r2SCAN predicts that Al2Ni3Ti (space group P4/mmm) has a mean atomic spin moment of titanium including its induced spin density of 0.90 Bohr magnetons.